DFT-r2SCAN run on magnesium carbide Mg₂C (Fm-3m, No. 225), +3% biaxial strain in the (001) plane, other dimensions held finished: computed lowest direct bandgap = 1.476 eV
DFT-HSE06 run on barium zinc oxide Ba₂ZnO₃ (Immm, No. 71) finished: computed lowest direct bandgap = 2.167 eV